| Compound | Symmetry | Case | Theory | Remark | Result |
|---|---|---|---|---|---|
| rutile (TiO2) | - | Ga_Ti | r²SCAN with HSE06 band edges | a charge may not be stable; this method missed its lab check | q_max (stable charge states) 1 e |
| gas-phase dissociation TiCl3(SMe)⁺ → TiCl2(SMe) + Cl⁺ | - | - | ωB97M-V//ωB97X-D3(BJ) | not checked against measurements | dissociation energy D_0 7.58 eV |
| gas-phase dissociative ionization e⁻ + Ni(MeCp)H → Ni(MeCp) + H⁺ + 2 e⁻ | - | - | PBE0-D3(BJ)//ωB97X-D3(BJ) | not checked against measurements | thermochemical threshold E_th(0 K) 16.51 eV |
| cubic InP | F-43m, No. 216 | Al_In, neutral, 1e20 defects/cm³ | PBEsol (partly with r²SCAN force constants) + T-matrix and Boltzmann transport | the same calculation in r2SCAN missed its lab check | lattice contribution to the thermal conductivity at 200 K 41.5 W/(m·K); lattice contribution to the thermal conductivity at 400 K 21.7 W/(m·K); lattice contribution to the thermal conductivity at 600 K 13.9 W/(m·K) |
| gas-phase dissociative electron attachment e⁻ + AlMe2(AsH3) → AlMe(AsH3)⁻ + CH3 | - | - | PBE0-D3(BJ)//ωB97X-D3(BJ) | not checked against measurements | thermochemical threshold E_th(0 K) 1.92 eV |
| 2H-WS2 | P63/mmc, No. 194 | Ga_W, with the pure elements as reservoirs | rev-vdW-DF2 with HSE06 band edges | a lower state may be missing; not checked against measurements | formation energy for E_F in the middle of the band gap 4.27 eV; equilibrium charge state for a mid-gap Fermi level -1 e |
| CC(C)O* → CCO* + C* on Mo(110) | - | - | harmonic transition-state theory on rev-vdW-DF2 | this method missed its lab check on barriers | log₁₀ of the forward rate constant k_f (s⁻¹) at 200 °C 6.8; log₁₀ of the forward rate constant k_f (s⁻¹) at 300 °C 8.1; log₁₀ of the forward rate constant k_f (s⁻¹) at 400 °C 9.1; log10 of the reverse rate constant in s⁻¹ at 300 °C, per site at unit coverages 1.0 |
| cubic AlAs | - | Pd_i | G0W0 from r²SCAN + r²SCAN relaxation energies | a lower state may be missing; less sure for a partly filled d or f shell; not converged with the cell's size; not checked against measurements | (0/+1) defect level above the top of the valence band 0.26 eV |